First-principles data

r2SCAN+rVV10 predicts that the reaction SiMe3(OMe) → C4H11OSi* + H* (by C-H scission; SiMe3(OMe) = methoxytrimethylsilane) on clean W(110) (1.13 nm² surface unit cell) has a Bader charge of the reacting W atom at the transition state of 0.24 e, a Bader charge of the reacting C atom at the transition state of -1.02 e and a Bader charge of the reacting H atom at the transition state of -0.12 e.